Q: What does HSE12 give for IrNiCuAl3 in P4mm?
A: The elastic constant C33 is 254.0 GPa, the elastic constant C44 is 129.2 GPa, the Hill-averaged Poisson ratio is 0.253, the longitudinal wave velocity of the polycrystalline aggregate is 6.091 km s⁻¹, the transverse wave speed cT in a polycrystalline solid is 3.505 km s⁻¹ and the Debye characteristic temperature from elastic data is 496.9 K.

Task: estimate the SevenNet-l3i5 (machine-learned potential) result for CsKAg2O4 in C2 (-3% biaxial strain in the (001) plane).
Answer: volume per atom 22.5 Å3/atom

Task: estimate the MACE-MPA-0 (machine-learned potential) result for LaYPdCu in Amm2.
Answer: volume per atom 24.0 Å3/atom

Task: estimate the PET-OMat-S (machine-learned potential) result for ZrTa3Cr8 in P-4m2 (remark: without LO-TO splitting).
Answer: maximum zone-center phonon frequency (no LO-TO splitting) 394 1/cm